r²SCAN+rVV10 run on otherwise H-covered Ge(001)-2×1, band of the antisymmetric Ge-H stretch of GeH3 bonded to Ge (2 modes per cell) at the reacting site before the step GeH3* → GeH* + H2(g) (at the two atoms of one dimer (Ge-GeH3 and Ge-H)), 2.6 nm² cell (remark: not checked against measurements) finished: IR intensity per cell from the dynamic dipole normal to the surface = 5.1 km/mol